First-principles data

Mo at the W Σ3 (111) symmetric tilt GB with [1-10] tilt axis (bcc), ground-state interstitial site, Γ = 1/0.70 atoms/nm² by r2SCAN (remark: this method missed its lab check) => segregation energy relative to a substitutional site in bulk W (negative = favorable segregation) 1.12 eV